Simulation summary

Q: What does r2SCAN+rVV10 give for Mo(C6H6)2 adsorbed on a full inhibitor layer of acetic acid (bound by AcOH + OH* → C2H3O2* + H2O; 3.4 per nm²) on amorphous SiO₂ surface bearing 4.1 OH groups per nm² (1.45 nm² cell) (remark: one patch of a glass that a learned potential made; the slab has a lower form)?
A: The shortest distance from the molecule's H to an inhibitor's O is 2.49 Å, the elevation of the precursor's Mo above the highest non-hydrogen atom of the undisturbed layer is 0.7 Å and the net molecular charge in the adsorbed state (Bader partitioning) is 0.02 e.

Task: estimate the HSE06 result for amorphous InGaZnO₄ (quenching rate = 270 K/ps) with one O atom replaced by F (remark: a learned potential made the glass; not checked against measurements; the sites that gave a value needn't be typical).
Answer: standard deviation over sites of the reaction energy for filling the O vacancy from ½F₂ (charge 0 when empty, +1 when filled, Fermi level at the CBM) 0.40 eV and standard deviation over sites of the reaction energy for filling the O vacancy from ½F₂ (charge +2 when empty, +1 when filled, Fermi level at the CBM) 0.56 eV

Task: estimate the r2SCAN-D4/SMD//B3LYP-D4 with no outer waters result for the aqueous equilibrium [Zn(H2O)6]²⁺ + P2O7⁴⁻ ⇌ [Zn(P2O7)(H2O)4]²⁻ + 2 H2O (ligand, in any protonation state: pyrophosphate) (remark: the same calculation in ωB97M-V/SMD missed its lab check; the method's mean absolute error on like measurements is 8.8 log units).
Answer: log10 of the stability constant at 25 °C 28.8

Q: What does r2SCAN+rVV10 give for the reaction OH* + aniline → NHPh* + H2O on native oxide of Co metal (wurtzite CoO(0001) model, 5.7 bridging OH groups per nm²) (1.40 nm² cell)?
A: The ZPE correction to the transition-state energy, relative to the separated reactants is -0.04 eV.

Q: What does r2SCAN give for [1-100]-tilt (11-28) symmetric grain boundary in hexagonal close-packed zirconium (remark: r2SCAN puts another bulk phase lower; may depend on the cell's size; the boundary is a wide layer)?
A: The largest cavity radius, center to nearest nucleus is 2.26 Å.

Q: What does r2SCAN give for hexagonal intermetallic PdBi in P6₃/mmc, no. 194?
A: The cell length a is 4.2661 Å and the lattice parameter c is 5.7438 Å.
Measurements on PdBi (P63/mmc) find a = 4.23, c = 5.69 Å (sobolevskite).

Q: What does rev-vdW-DF2 on r2SCAN+rVV10 geometries give for one CO molecule in amorphous SiO2 with one OH group to six Si (modelled as Si36O75H6) (at one cell's bottleneck, centred 2.35 Å from the nearest atom of the undisturbed glass, closest contact C to O 2.55 Å) (remark: not checked against measurements; the glass is a bond-switching model; one of the path's saddles is unconfirmed, so the barrier may be too low)?
A: The gas permeation barrier, taken as the maximum insertion energy along the easiest path through the glass with respect to the free gas is 0.40 eV and the percolation barrier for diffusion through the glass, measured from the deepest site is 0.72 eV.

Task: estimate the HSE06 on r2SCAN geometries result for an O atom (bonded to 3 In and 1 Ga; 3.69 Å from the defect) at interstitial H (charge +1; as a hydroxyl; nearest metals Ga at 2.5 Å, In at 2.7 Å, In at 3.0 Å, In at 3.3 Å and Zn at 3.5 Å) in amorphous oxide with a metal composition of In:Ga:Zn = 2:1:1 (remark: such values missed their lab check; a learned potential made the glass).
Answer: nuclear quadrupole coupling constant C_Q of ¹⁷O -3.13 MHz